At the PBEsol level, ordered InGaSn₀.₅Ge₀.₅S₃ [Amm2] shows a ΔHf of -0.40 eV atom⁻¹.

According to SevenNet-0 (machine-learned potential), Fe1 O6 Ru1 Sr1 [P312] has a V/N of 13.8 Å^3/atom.

At the HSE06+D3 level, C1 S14 [R3̄m] shows a theoretical VBM–CBM gap of 3.63 eV.

According to OFR2, FeGaO4 [I41md] has a magnetization M of 0.00 μ_B/atom.